Calculated properties

tetragonal Ca14NaB5N15 (P4/m, No. 83) / DFT (r2SCAN) / calculated VBM–CBM gap 0.00 eV
monoclinic RuCrB8 (10-1) (P2_1/c, No. 14), slab: large / DFT (r2SCAN) / H2O adsorption energy (r2SCAN) -0.54 eV
tetragonal MgSbF5 (P4/n, No. 85) / DFT (r2SCAN) / atomic volume 15.8 Å³/atom
Sc6Ti21C26 (Fm-3m) / DFT (PBEsol) (remark: the magnetic order is undecided) / largest atom-resolved magnetic moment 0.03 Bohr magnetons / spontaneous magnetization 0.02 T / absolute spin polarisation at the Fermi level 8 %
tetragonal Cr5FeCa6O24 (I-4m2, No. 119) / r²SCAN+U / bulk modulus K 79 GPa
monoclinic Bi4Y2S9 (C2/m, No. 12) / HSE06+D3 / calculated VBM–CBM gap 2.15 eV
orthorhombic WTiB2 (Cmcm, No. 63) / DFT (r2SCAN) / formation energy -0.72 eV atom⁻¹
orthorhombic Pt35SiS36 (Pmm2, No. 25) / r²SCANh / calculated VBM–CBM gap 0.75 eV
orthorhombic NbTa (010) (Cmmm, No. 65) / DFT (r2SCAN) / specific surface energy 2.56 J m-2
cubic PaFrS3 (Pm-3m, No. 221) / r²SCAN+rVV10 / mass density 6.19 g/cm³ / energy above the convex hull of competing phases -71 meV per atom
cubic PtBaGe (P2_13, No. 198) / DFT (r2SCAN) / elastic shear modulus 25 GPa / Young's modulus 67 GPa
monoclinic Pd2Ta (C2/m, No. 12) / DFT (r2SCAN) / formation energy -0.45 eV atom⁻¹